Computed values

According to r2SCAN, tetragonal YLa$_{3}$ (space group No. 139) has a real permittivity ε′ at 633 nm of -12 and an absorptive part ε$_{2}$ of the complex permittivity for 633 nm light of 20.